Crystal & Space group & Theory & Net moment [μB per atom] \\
\hline
monoclinic BaCaCuO3 & C2/m, #12 & r²SCAN+U & 0.00 \\
monoclinic LiTl2CrBr6 & P21/c, #14 & r²SCAN+U+rVV10 & 0.00 \\
Mg2HfAu3 & P4/mmm & r²SCAN & 0.00 \\
Mn3FeRh2As3 & Amm2 & r²SCAN & 1.03 \\
monoclinic IrO2H5Cl6 & C2/c, #15 & r²SCAN+rVV10 & 0.00 \\
orthorhombic CaHfNi10 & Pmmm, #47 & r²SCAN & 0.33 \\
Y6NpO12 & R-3 & r²SCAN & 0.05 \\
orthorhombic Rb2CuClF3 & Aea2, #41 & r²SCAN & 0.14 \\